Calculated properties

[CHGNet 0.3.0 (machine-learned potential)] ST12 germanium, -1.2% axial strain in the [110] direction (remark: doubtful: it relaxed to a cell whose proportions differ from the given one's by over 8%): lowest zone-center optical phonon frequency (negative if imaginary) = 19.03 cm^-1
[PET-MAD-S 1.6+D3(BJ) (machine-learned potential)] MoAsBr (space group R3m), at 1 GPa: lowest zone-center optical phonon frequency (negative if imaginary) = 145.8 cm^-1
[PET-MAD-S 1.6 (machine-learned potential)] tetragonal platinum(II) sulfide, under biaxial strain of +1.5% in the (001) plane: lowest zone-center optical phonon frequency (negative if imaginary) = 106.5 cm^-1
[GGA-PBE] Sr₃PbF₈ (space group Pm3̄m, cubic), same cell size and shape as Ca₃PbF₈: lowest zone-center optical phonon frequency (negative if imaginary) = 97.97 cm^-1, mean electronic dielectric constant ε_∞ = 2.587, directionally averaged long-wavelength refractive index = 1.608, linear birefringence (e-ray index minus o-ray index) = 0.000